Calculations on a (0 1 0) slab of NaNiO2 (Pmmn) (6.8 Å film) with r2SCAN+rVV10 yield a highest spin magnetic moment among all atomic sites of 0.879 μB.
Calculations on a neutral O interstitial in Sn3PtS4Se4 (Pm) (24-atom cell, from the pure elements) with rVV10 yield an E_form of -1.1 eV.
With evGW@r2SCAN, we obtain for selenium on the tellurium site (site 2 of 2) in Cd2Mg2STe3 (C2) (1 in 12) a calculated width of the largest electronic gap close to EF of 2.666 eV and a calculated gap between the highest occupied and lowest unoccupied levels of 2.666 eV.
Calculations on scandium on the barium site in cubic BaO3Zr (Pm-3m) (1 in 8) with DFT-LDA (remark: doubtful: it includes the strain energy of another functional's geometry) yield a substitution energy E_sub of 2.3 eV.
Calculations on S substituting for Se (next to 1 Mg and 3 Sc) in MgYSc4Se8 (R3m) (1 in 16) with HSE06 hybrid DFT yield a substitution energy E_sub of -0.3 eV.
With HSE06 hybrid DFT, we obtain for a (11-20) slab of PtSbSr (P-6m2) (11.3 Å film) (remark: doubtful: it includes the strain energy of another functional's geometry) a surface energy of 0.9 J m-2.
With DFT (PBEsol), we obtain for a (11-20) slab of BaCu2In (R-3m) (9.0 Å film) a density of states within about 0.2 eV of the Fermi energy of 0.693 states/eV per atom.
Calculations on a (10-10) slab of V2W (P6_3/mmc) (12.7 Å film) with OFR2 (remark: doubtful: it includes the strain energy of another functional's geometry) yield a surface energy of 3.1 J m-2.
Calculations on a (1 1 0) slab of InPdPtY (F-43m) (4.7 Å film) with TM yield a work function of 3.4 eV.
With r2SCAN meta-GGA, we obtain for a neutral cobalt-on-zinc antisite defect in CoScZn (P31m) (27-atom cell) a density of states within about 0.4 eV of the Fermi energy of 0.688 states/eV per atom, a spin polarization near the Fermi level of -17.12 %, a net spin magnetization integrated over the cell of 6.761 μB and a highest spin magnetic moment among all atomic sites of 1.758 μB.
Calculations on Pt3Se6SnTe6Zr2 (Cm) with rVV10 yield a density of states within about 0.4 eV of the Fermi energy of 0.302 states/eV per atom and a ΔE_mix vs. P3m1 ZrPt2Se3Te3 and P3m1 ZrSn2Se3Te3 of -18.48 meV atom⁻¹.
Calculations on a (11-20) slab of GaNiPtSc (P-6m2) (10.4 Å film) with HSE06 hybrid DFT (remark: doubtful: it includes the strain energy of another functional's geometry) yield a surface energy of 1.6 J m-2.